According to r2SCAN, YGe3 (Cmmm) has a mean ε2 of the transitions between bands from 800 to 2500 nm of 45.1, a mean absorption of a small sphere in water from 700 to 1350 nm of 3.1 μm² per μm³ and a mean absorption of a small sphere in water from 400 to 700 nm of 14.9 μm² per μm³.